## melt-quenched amorphous GeAsTeSe (atomic ratio Ge:As:Te:Se = 41:20:31:8)
r2SCAN meta-GGA results
remark: a learned potential made the glass
ε(0): 23.4